DFT results

Formula & Space group & Functional & Remark & Energy of mixing from Cr3CuN and Cr3CuC in the Pm-3m structure [meV/atom] \\
\hline
Cr$_{6}$Cu$_{2}$CN & Fm$\bar{3}$m & GGA-PBE & doubtful: the cell and its end members may not have kept one structure & 1.083 \\